| formula | space group | system | functional | result |
|---|---|---|---|---|
| PdGeF6 | #148 | - | r2SCAN | bulk modulus K 36 GPa |
| KTa3S6 | P-62m | - | r2SCAN | resistivity–mean free path product 29.0 10⁻¹⁶ Ω m²; ρλ along the best axis 19.4 10⁻¹⁶ Ω m²; spin polarization P of the electric current (P < 0 for minority spin) -3 % |
| LiAlSnSe4 | #82 | (110) surface | r2SCAN+rVV10 | surface energy γ 0.65 J/m^2 |
| ordered In0.125Al0.875N | #8 | - | G0W0@r2SCAN | G0W0 Fermi surface complexity factor for holes 1.4; minimum directional hole effective mass (G₀W₀) 1.29 m_0; hole mass m_h at the G_0W_0 level (max. over directions) 3.29 m_0; assured Fermi surface complexity factor for holes from G0W0 1.4; assured DOS mass m_d* for holes from G₀W₀ 2.63 m_0 |